* low-density amorphous structure of InGaZnO4 at 5.24 grams per cubic centimetre, Ga atom (neighbours O at 1.81, 1.87 and 1.89 Å; nearest metal Zn at 3.01 Å; 1.7 Å from the defect) with the most spin in its sphere at an O vacancy (charge +1; the missing O was bonded to 2 Ga and 1 Zn; nearest metals Ga at 1.7 Å, Ga at 1.8 Å, Zn at 3.3 Å, Ga at 3.9 Å and In at 3.9 Å): HSE06 on r2SCAN geometries (remark: a learned potential made the glass; this form is never the stable one in HSE06) s-channel spin population in the atom's projector augmented-wave sphere 0.099 electrons, atomic p spin population (PAW sphere) 0.105 electrons, d-orbital spin population in the atom's PAW sphere 0.007 electrons
* amorphous In-Ga-Zn oxide (In:Ga:Zn = 1:4:1), Ga atom (neighbours O at 1.86, 1.87, 2.00 and 2.09 Å; nearest metal Ga at 3.01 Å; 1.81 Å from the defect) with the most spin in its sphere at an O vacancy (charge +1; the missing O was bonded to 3 Ga; nearest metals Ga at 1.8 Å, Ga at 2.0 Å, Ga at 2.2 Å, Ga at 3.1 Å and Zn at 3.1 Å): LAK on r2SCAN geometries (remark: a learned potential made the glass; it may ionize in a larger cell; this form is never the stable one in HSE06) s-channel spin population in the atom's projector augmented-wave sphere 0.123 electrons, atomic p spin population (PAW sphere) 0.080 electrons, d-orbital spin population in the atom's PAW sphere 0.002 electrons
* amorphous oxide with a metal composition of In:Ga:Zn = 1:3:6, Zn atom (neighbours O at 1.87, 1.88 and 1.94 Å; H at 1.66 Å; nearest metal Zn at 3.06 Å; 1.66 Å from the defect) at interstitial H (charge 0; as H on metal; nearest metals Zn at 1.7 Å, Zn at 1.7 Å, Zn at 2.8 Å, Zn at 3.0 Å and Zn at 3.1 Å): DFT (r2SCAN) (remark: a learned potential made the glass; the structure isn't a minimum in HSE06; this form is never the stable one in HSE06) s-channel spin population in the atom's projector augmented-wave sphere -0.008 electrons, atomic p spin population (PAW sphere) 0.016 electrons, d-orbital spin population in the atom's PAW sphere 0.056 electrons
* amorphous oxide with a metal composition of In:Ga:Zn = 2:1:3, O atom (neighbours Zn at 2.06 Å (which has 4 O), In at 2.20 Å (5 O), In at 2.24 Å (5 O), In at 2.53 Å (6 O), In at 2.54 Å (6 O); 2.89 Å from the defect) at an O vacancy holding one H (charge 0; as H on metal; the missing O was bonded to 2 In, 1 Ga and 1 Zn; nearest metals In at 1.7 Å, In at 1.8 Å, Ga at 2.5 Å, Zn at 2.6 Å and Zn at 3.2 Å): DFT (r2SCAN) (remark: a learned potential made the glass; this form is never the stable one in HSE06) s-channel spin population in the atom's projector augmented-wave sphere 0.003 electrons, atomic p spin population (PAW sphere) 0.053 electrons
* amorphous In-Ga-Zn oxide (In:Ga:Zn = 1:1:2), O atom (neighbours Zn at 1.90 Å (which has 4 O), Zn at 1.96 Å (4 O), In at 2.10 Å (5 O), Zn at 2.13 Å (4 O); 2.4 Å from the defect) at interstitial H (charge 0; as H on metal; nearest metals Zn at 1.7 Å, In at 2.2 Å, Zn at 2.4 Å, Zn at 2.6 Å and Zn at 3.2 Å): DFT (r2SCAN) (remark: a learned potential made the glass; the structure isn't a minimum in HSE06; this form is never the stable one in HSE06) s-channel spin population in the atom's projector augmented-wave sphere 0.006 electrons, atomic p spin population (PAW sphere) 0.104 electrons
* a-Ga-Zn-O (cation ratio Ga:Zn = 5:1), H atom (neighbours Ga at 1.68 Å (which has 4 O), Ga at 1.86 Å (3 O); nearest O at 2.48 and 2.60 Å) at an O vacancy holding one H (charge 0; as H on metal; the missing O was bonded to 3 Ga; nearest metals Ga at 1.5 Å, Ga at 1.8 Å, Ga at 2.1 Å, Ga at 3.2 Å and Ga at 3.7 Å): LAK on r2SCAN geometries (remark: a learned potential made the glass; this form is never the stable one in HSE06) s-channel spin population in the atom's projector augmented-wave sphere 0.049 electrons
* amorphous oxide with a metal composition of In:Ga:Zn = 1:2:1, In atom (neighbours O at 2.05, 2.15, 2.16, 2.17, 2.31 and 2.42 Å; nearest metal Zn at 3.13 Å; 4.06 Å from the defect) at an O vacancy (charge +1; the missing O was bonded to 3 Ga; nearest metals Ga at 1.8 Å, Ga at 1.8 Å, Ga at 2.4 Å, Ga at 3.3 Å and Zn at 3.4 Å): LAK on r2SCAN geometries (remark: a learned potential made the glass; this form is never the stable one in HSE06) s-channel spin population in the atom's projector augmented-wave sphere 0.000 electrons, atomic p spin population (PAW sphere) 0.000 electrons, d-orbital spin population in the atom's PAW sphere 0.000 electrons
* a-Ga-Zn-O (cation ratio Ga:Zn = 1:1), Zn atom (neighbours O at 1.94, 2.00, 2.02 and 2.03 Å; nearest metal Zn at 2.78 Å; 4.99 Å from the defect) at an O vacancy holding one H (charge 0; as H on metal; the missing O was bonded to 1 Ga and 3 Zn; nearest metals Ga at 1.9 Å, Zn at 2.4 Å, Zn at 2.6 Å, Ga at 2.8 Å and Zn at 2.9 Å): DFT (r2SCAN) (remark: a learned potential made the glass; this form is never the stable one in HSE06) s-channel spin population in the atom's projector augmented-wave sphere -0.002 electrons, atomic p spin population (PAW sphere) 0.003 electrons, d-orbital spin population in the atom's PAW sphere 0.011 electrons